DFT results

* ScIrSi₃ (space group I4mm, #107): r²SCAN avg. Im ε_inter for λ from 800 to 2500 nm 32